First-principles data

HSE06 run on AgSbSe2 (Cmc21) finished: calculated E_g = 1.13 eV; vs experiment: AgSbSe2 (Fm-3m): band gap = 0.58 eV (298 K)
derived from G0W0@r2SCAN (with r2SCAN's spin-orbit coupling added) run on NaSnAs (No. 186) finished: calculated distance of the quasiparticle gap (G₀W₀ with SOC) from 1.7 eV = 0.76 eV
r2SCAN+rVV10 run on AgGaGeSe4 (No. 82) finished: frequency of the lowest-lying optic mode at the zone centre = 48 cm⁻¹, highest zone-centre vibrational frequency including the LO shift = 292 cm⁻¹
r2SCAN run on TlWO2F3 (No. 4) finished: calculated E_g = 3.26 eV
PET-OMat, anharmonic (SCPH) (on a structure that the potential relaxed and DFT didn't) run on CaNiF6 (No. 166), temperature: 300 finished: lowest static phonon frequency in the supercell at 300 K (SCPH, machine-learned potential) = -30 cm⁻¹, SCPH static frequency of the lowest cell-doubling phonon at 300 K with an MLIP = 26 cm⁻¹, lattice anharmonicity σ from SCPH calculations at 300 K with a machine-learned force field = 0.29
r2SCAN run on RhSi (Pm-3m) finished: width of the photon-energy interval showing hyperbolic behaviour = 0.00 eV, C* value in CIELAB colour space = 8, L* = 72, color coordinate a* = 7, color coordinate b* = 5, smallest principal plasma frequency ħω_p = 7.01 eV
r2SCAN run on BaBr2Cl4 (No. 10) finished: magnetic moment per atom = 0.00 μB/atom
r2SCAN, of the electrons alone, at long wavelengths run on Y2CI2 (R-3m) finished: real part of the refractive index = 2.780, birefringence = 0.605
r2SCAN run on Ru2TaIn (No. 225) finished: average volume per atom = 15.8 Å^3/atom
r2SCAN+rVV10 run on CsAuI2Br (No. 139) finished: D_calc = 5.79 g/cm^3, formation energy ΔE_cp relative to the most competing phases = -1 meV per atom, cohesive energy = 2.69 eV atom⁻¹
r2SCAN run on C14 zirconium dialuminide (No. 194) finished: average volume per atom = 17.6 Å^3/atom
r2SCAN+rVV10, calibrated run on SnOF2 (C2/c) finished: ¹¹⁹Sn Mössbauer isomer shift = 0.14 mm/s
r2SCAN run on L12 Pd3Au (No. 221) finished: D_calc = 13.76 g/cm^3, formation energy ΔE_cp relative to the most competing phases = 0 meV per atom, cohesive energy = 3.99 eV atom⁻¹, density of states at the Fermi level = 1.03 per eV per atom
r2SCAN+rVV10 run on La2IrI (No. 166) finished: ΔH_f = -1.23 eV atom⁻¹
r2SCAN+rVV10 run on LiPbInSe3 (No. 63) finished: calculated E_g = 1.42 eV
r2SCAN+rVV10 run on Li2SnF6 (P-31m) finished: D_calc = 4.36 g/cm^3, formation energy ΔE_cp relative to the most competing phases = -82 meV per atom, cohesive energy = 4.37 eV atom⁻¹
r2SCAN run on FeIr8 (I4/mmm) finished: ΔH_f = -0.03 eV atom⁻¹
r2SCAN run on TlAsF4 (No. 11) finished: magnetic moment per atom = 0.00 μB/atom
r2SCAN+rVV10 run on ordered K1.5Na0.5NiSe2 (No. 25) finished: average volume per atom = 24.0 Å^3/atom
r2SCAN+rVV10 run on Sr2Lu3As3 (No. 139) finished: largest atomic magnetic moment = 0.03 μB, saturation magnetisation μ_0M_s = 0.03 T, magnitude of the spin polarisation P at the Fermi energy = 44 %, FM stabilisation energy against the most favourable competing order = 48 meV per magnetic atom
r2SCAN, of the electrons alone, at long wavelengths run on Na3Pb2Cl7 (No. 12) finished: birefringence = 0.155, real part of the refractive index = 1.858
r2SCAN run on CuGa2Si2As5 (No. 5) finished: electron effective mass m* = 0.19 mₑ
r2SCAN run on NbNi2Ir (Pmmn), wavelength: 633, thickness: 10 finished: smallest principal plasma frequency ħω_p = 2.43 eV, R at 633 nm = 59 %, plasmonic FOM (−Re ε/Im ε) at 633 nm = 0.00, L* = 82, color coordinate a* = 1, color coordinate b* = -3
r2SCAN+rVV10 run on Li4CdP2 (No. 166) finished: ΔH_f = -0.60 eV atom⁻¹
r2SCAN run on Tl2BaF4 (No. 139) finished: static k value = 11.7
r2SCAN, of the electrons alone, at long wavelengths run on wolframite-type scandium tantalate finished: birefringence = 0.097, real part of the refractive index = 2.160
PBEsol run on Li2NiH5 (No. 123) finished: ΔH_f = -0.29 eV atom⁻¹
r2SCAN, for the best-conducting or the mean polarisation run on SrPdGa3 (No. 63) finished: lowest plasmon energy for the electric field along the most conductive direction or averaged over directions = 12.49 eV
r2SCAN, averaged at 300 K run on RbBi2F7 (No. 35) finished: mean hole effective mass m_h* = 1.81 mₑ
HSE06 run on HgPSeS2 (No. 2) finished: calculated E_g = 2.12 eV
HSE06 run on rock salt cesium iodide finished: calculated E_g = 4.99 eV; vs experiment: CsI (Pm-3m): band gap = 6.2 eV
r2SCAN run on TiOF2 (titanium oxyfluoride) (No. 123) finished: average volume per atom = 14.0 Å^3/atom